DFT results

rVV10 predicts that a freestanding sheet of SrPb₂O₂Cl₂ (C2/m, #12) (2 layers) has an electron affinity χ of 3.60 eV.
r2SCAN gives a freestanding sheet of Pt₂SSe₃ (remark: doubtful) an electron affinity χ of 4.61 eV.
PBEsol+D3(BJ) predicts that the (100) surface plane of Al₄PAs₂Sb (I4̄2m, #121) (8.6 Å film) has an electron affinity χ of 4.88 eV.
HSE06 predicts that the (010) surface of Ba3In2As4 (C2/m) (8.8 Å film) has an electron affinity χ of 3.05 eV.
PBEsol predicts that the (100) surface plane of RbLiBr₂ (Immm, #71) (8.5 Å film) has an electron affinity χ of 2.02 eV.
HISS gives the (010) surface plane of Bi₂AsS₂ (C2/m, #12) (4.0 Å film) an electron affinity χ of 3.73 eV.
PBEsol predicts that the (010) surface plane of Ga₃PAs₂ (Cc, #9) (5.9 Å film) has an electron affinity χ of 4.94 eV.
HSE06 predicts that the (101) surface of PdSe (P42/mmc) (6.3 Å film) has an electron affinity χ of 4.66 eV.
LDA predicts that a freestanding sheet of Sb₃AsS₆ (P2₁/m, #11) (1 layer) has an electron affinity χ of 4.65 eV.
HSE06 predicts that the (100) surface plane of Ag₂InGaSe₂Te₂ (C2, #5) (12.5 Å film) has an electron affinity χ of 4.90 eV.
optB88-vdW gives a freestanding sheet of YGaI (P3̄m1, #164) (1 layer) an electron affinity χ of 4.06 eV.
rev-vdW-DF2 predicts that a freestanding sheet of RaGa₂Br₆ (R3, #146) (1 layer) has an electron affinity χ of 3.59 eV.
r2SCAN gives the (010) surface plane of In₃Al₂As₄Sb (Imm2, #44) (8.5 Å film) an electron affinity χ of 3.93 eV.
MS-B86bl predicts that the (110) surface plane of Sr₂OTe (Cmcm, #63) (16.2 Å film) has an electron affinity χ of 2.01 eV.
LDA predicts that the (100) surface plane of Ca₂CdBi₂ (Cmc2₁, #36) (7.1 Å film) has an electron affinity χ of 4.04 eV.
HSE12s+SOC predicts that the (100) surface plane of Cs₂ZnSnTe₄ (I4̄2m, #121) (13.5 Å film) has an electron affinity χ of 3.69 eV.
HSE12+SOC predicts that the (11-20) surface of Nb3VN4 (P3m1) (6.2 Å film) has an electron affinity χ of 3.58 eV.
HISS predicts that the (100) surface of PbCdZn2Se4 (I-4) (12.2 Å film) (remark: doubtful: the cells may differ in a second way, such as a distortion that only some of them made, so their differences needn't come from the stated change) has an electron affinity χ of 4.20 eV.
rVV10 gives a freestanding sheet of ZrTi₂Sn₂S₁₀ (C2/m, #12) (1 layer) an electron affinity χ of 5.98 eV.
optB88-vdW gives a freestanding sheet of SnPt₃S₄Se₄ (Cm, #8) (2 layers) (remark: doubtful) an electron affinity χ of 5.18 eV.
PBEsol gives the (100) surface plane of K₂PtH₄ (P4₂/mnm, #136) (8.3 Å film) an electron affinity χ of 1.82 eV.
HISS predicts that the (110) surface of CoPS (P21/c) (11.3 Å film) has an electron affinity χ of 4.75 eV.
HSE06 gives the (100) surface of PtSnS (Pca21) (15.3 Å film) an electron affinity χ of 4.49 eV.
BLYP gives the (001) surface plane of ScSe₂ (C2/m, #12) (20.9 Å film) an electron affinity χ of 4.27 eV.
HSEsol predicts that the (010) surface of BeHg5Te6 (Cm) (6.7 Å film) has an electron affinity χ of 3.82 eV.
SCAN+rVV10 predicts that the (100) surface plane of YInGaN₃ (P2₁, #4) (10.6 Å film) has an electron affinity χ of 4.39 eV.
HSE06 predicts that the (11-20) surface of CsPbBiCl6 (P312) (11.0 Å film) has an electron affinity χ of 3.37 eV.
PBEsol gives the (001) surface plane of Ca₂FeN₂ (C2/m, #12) (11.2 Å film) (remark: not the ground state) an electron affinity χ of 1.67 eV.
HSE06+D3 gives a freestanding sheet of PoHgSe₂ (C2/m, #12) (2 layers) an electron affinity χ of 3.95 eV.
r²SCAN+rVV10 gives the (010) surface plane of ZrGeO₄ (P2₁/c, #14) (4.7 Å film) an electron affinity χ of 4.37 eV.
PBEsol predicts that the (100) surface plane of AlBN₂ (P4̄m2, #115) (9.8 Å film) has an electron affinity χ of 3.51 eV.
HSE06 predicts that the (100) surface of Pb5Se2Te3 (I4/mmm) (8.9 Å film) has an electron affinity χ of 3.69 eV.